- Ge4Se3S [P-1], P on Ge's site, an ordered alloy, on the 2i site with 1 S + 2 Se neighbours at a mean 2.53 Å: DD-RSH-CAM distance from the P atom to its nearest neighbour, S (charge +1) 2.14 Å, displacement of the P atom from the lattice site (charge +1) 0.37 Å, distance from the P atom to its nearest neighbour, Se (charge -1) 2.31 Å, displacement of the P atom from the lattice site (charge -1) 0.83 Å